With r2SCAN+rVV10, we obtain for 2 ML of pseudomorphic Zn on Cu(111) (remark: the added element's arrangement is assumed) a d-band centre of top-layer Zn relative to the Fermi level of -7.56 eV.